DFT results

| Crystal | Symmetry | System | Method | Remark | d$_{min}$(Ge–first shell) [angstrom] | Longest Ge–X distance (X = first-shell neighbor) [angstrom] | (111) out-of-plane strain [%] |
|---|---|---|---|---|---|---|---|
| A15 Nb$_{3}$Ge | Pm$\bar{3}$n | under biaxial strain of -1% in the (111) plane | DFT-r2SCAN | doubtful: the cells may differ in a second way, such as a distortion that only some of them made, so their differences needn't come from the stated change | 2.867 | 2.872 | 1.316 |